coincidence interface of Mo(110) with N-terminated wurtzite AlN(000-1), 6:5 heterointerface supercell, azimuthal angle 19.5°, misfit strain of 1.4% and -0.6% accommodated in AlN by RPBE (remark: not checked against measurements; an idealized interface) → work of separation for cleavage within the Mo, with its interfacial layer left attached 4.81 J m-2